First-principles data

With r2SCAN+rVV10, we obtain for C6H3KN8O9 (P-1, triclinic) an avg. Bader charge (K) of 0.90 e, an avg. Bader charge (C) of 0.63 e, an avg. Bader charge (O) of -0.55 e, an avg. Bader charge (N) of -0.18 e and an avg. Bader charge (H) of 0.59 e.
With r2SCAN+U, we obtain for Sr8CoFe7O24 (Pm-3m, cubic) an avg. Bader charge (Sr) of 1.63 e, an avg. Bader charge (Co) of 1.77 e, an avg. Bader charge (Fe) of 1.97 e and an avg. Bader charge (O) of -1.19 e.
Calculations on AcGaSe2 (P21/m, monoclinic) with r2SCAN+rVV10 yield an avg. Bader charge (Ga) of 0.41 e, an avg. Bader charge (Ac) of 1.96 e and an avg. Bader charge (Se) of -1.18 e.
Calculations on HgMn3O7 (R-3, rhombohedral) with r2SCAN+U yield an avg. Bader charge (Hg) of 1.21 e, an avg. Bader charge (Mn) of 2.00 e and an avg. Bader charge (O) of -1.03 e.
Calculations on Li4HfRuO6 (C2, monoclinic) with r2SCAN yield an avg. Bader charge (Li) of 0.90 e, an avg. Bader charge (Hf) of 2.63 e, an avg. Bader charge (Ru) of 1.74 e and an avg. Bader charge (O) of -1.33 e.
With r2SCAN, we obtain for HfRhPtZn (F-43m) an avg. Bader charge (Hf) of 1.84 e, an avg. Bader charge (Rh) of -0.85 e, an avg. Bader charge (Pt) of -1.39 e and an avg. Bader charge (Zn) of 0.40 e.
With r2SCAN, we obtain for BaLa2F8 (C2/m, monoclinic) an avg. Bader charge (Ba) of 1.74 e, an avg. Bader charge (La) of 2.39 e and an avg. Bader charge (F) of -0.81 e.
Calculations on Ti4Ru3Al (Pmmm) with r2SCAN yield an avg. Bader charge (Ti) of 1.33 e, an avg. Bader charge (Ru) of -1.67 e and an avg. Bader charge (Al) of -0.33 e.
Calculations on BaPt6B3 (P1, triclinic) with r2SCAN yield an avg. Bader charge (Ba) of 1.38 e, an avg. Bader charge (Pt) of -0.44 e and an avg. Bader charge (B) of 0.42 e.
Calculations on FeCo6Ga (P-6m2) with r2SCAN yield an avg. Bader charge (Fe) of 0.29 e, an avg. Bader charge (Co) of -0.07 e and an avg. Bader charge (Ga) of 0.10 e.
With r2SCAN, we obtain for Ta2CoP (P21/m, monoclinic) an avg. Bader charge (Ta) of 1.24 e, an avg. Bader charge (Co) of -1.03 e and an avg. Bader charge (P) of -1.45 e.
Calculations on Rb2CaCl3F (Immm, orthorhombic) with r2SCAN+rVV10 yield an avg. Bader charge (Rb) of 0.87 e, an avg. Bader charge (Ca) of 1.61 e, an avg. Bader charge (Cl) of -0.83 e and an avg. Bader charge (F) of -0.85 e.
Calculations on C13H11CuN3O5S (P1) with r2SCAN+rVV10 yield an avg. Bader charge (Cu) of 1.20 e, an avg. Bader charge (C) of 0.19 e, an avg. Bader charge (O) of -0.84 e, an avg. Bader charge (N) of -0.59 e, an avg. Bader charge (H) of 0.09 e and an avg. Bader charge (S) of 1.27 e.
With r2SCAN, we obtain for Ag4Au4Bi (I4/mmm, tetragonal) an avg. Bader charge (Ag) of 0.14 e, an avg. Bader charge (Au) of -0.25 e and an avg. Bader charge (Bi) of 0.41 e.
Calculations on Ca2Au2Sn (P4/mbm, tetragonal) with r2SCAN yield an avg. Bader charge (Ca) of 1.41 e, an avg. Bader charge (Au) of -1.19 e and an avg. Bader charge (Sn) of -0.44 e.
With r2SCAN+rVV10, we obtain for Ca3TeS2 (P-3m1, trigonal) an avg. Bader charge (Ca) of 1.50 e, an avg. Bader charge (Te) of -1.43 e and an avg. Bader charge (S) of -1.53 e.
With r2SCAN, we obtain for LaHfGe (I4/mmm) an avg. Bader charge (La) of 1.19 e, an avg. Bader charge (Hf) of 0.74 e and an avg. Bader charge (Ge) of -1.92 e.
With r2SCAN, we obtain for Ta2CuAu (P4mm, tetragonal) an avg. Bader charge (Ta) of 0.48 e, an avg. Bader charge (Cu) of -0.25 e and an avg. Bader charge (Au) of -0.71 e.
With r2SCAN, we obtain for Y2B4C (Immm, orthorhombic) an avg. Bader charge (Y) of 1.73 e, an avg. Bader charge (B) of -0.22 e and an avg. Bader charge (C) of -2.57 e.
With r2SCAN, we obtain for Ba2Zn3In5 (P-4m2, tetragonal) an avg. Bader charge (Ba) of 1.23 e, an avg. Bader charge (Zn) of -0.32 e and an avg. Bader charge (In) of -0.30 e.
With r2SCAN, we obtain for hexagonal nickel monoselenide an avg. Bader charge (Ni) of 0.63 e and an avg. Bader charge (Se) of -0.63 e.
With r2SCAN, we obtain for Y2ZnSe (Cmcm, orthorhombic) an avg. Bader charge (Y) of 1.60 e, an avg. Bader charge (Zn) of -1.58 e and an avg. Bader charge (Se) of -1.62 e.
Calculations on Y5AlBi2 (Pnma) with r2SCAN+rVV10 yield an avg. Bader charge (Y) of 1.26 e, an avg. Bader charge (Al) of -2.37 e and an avg. Bader charge (Bi) of -1.95 e.
Calculations on CaLaPt10Sb2 (R-3) with r2SCAN yield an avg. Bader charge (Ca) of 1.48 e, an avg. Bader charge (La) of 1.72 e, an avg. Bader charge (Pt) of -0.49 e and an avg. Bader charge (Sb) of 0.85 e.
With r2SCAN, we obtain for TiNiZn (Cmcm, orthorhombic) an avg. Bader charge (Ti) of 1.39 e, an avg. Bader charge (Ni) of -1.13 e and an avg. Bader charge (Zn) of -0.26 e.
With r2SCAN+rVV10, we obtain for Sr4Bi2O (P21/m, monoclinic) an avg. Bader charge (Sr) of 1.39 e, an avg. Bader charge (Bi) of -2.03 e and an avg. Bader charge (O) of -1.50 e.
With r2SCAN+rVV10, we obtain for C14H8Cl4N2OS (P-1, triclinic) an avg. Bader charge (C) of 0.21 e, an avg. Bader charge (H) of 0.08 e, an avg. Bader charge (O) of -1.16 e, an avg. Bader charge (N) of -1.35 e, an avg. Bader charge (S) of 1.28 e and an avg. Bader charge (Cl) of -0.24 e.
Calculations on Mg2CuN (Cmcm) with r2SCAN yield an avg. Bader charge (Mg) of 1.65 e, an avg. Bader charge (Cu) of -0.88 e and an avg. Bader charge (N) of -2.42 e.
Calculations on ZnCo(PO4)(OH) (P-1, triclinic) with r2SCAN+U yield an avg. Bader charge (Zn) of 1.39 e, an avg. Bader charge (Co) of 1.47 e, an avg. Bader charge (H) of 0.62 e, an avg. Bader charge (P) of 3.88 e and an avg. Bader charge (O) of -1.47 e.
With r2SCAN, we obtain for SrFeCoGe2 (I-4m2, tetragonal) an avg. Bader charge (Sr) of 1.38 e, an avg. Bader charge (Fe) of 0.17 e, an avg. Bader charge (Co) of -0.12 e and an avg. Bader charge (Ge) of -0.71 e.
Calculations on MnRu5Al6 (Immm) with r2SCAN yield an avg. Bader charge (Mn) of 0.18 e, an avg. Bader charge (Ru) of -2.39 e and an avg. Bader charge (Al) of 1.96 e.
With r2SCAN, we obtain for ScZr2Ag6 (R-3m) an avg. Bader charge (Sc) of 1.46 e, an avg. Bader charge (Zr) of 1.20 e and an avg. Bader charge (Ag) of -0.64 e.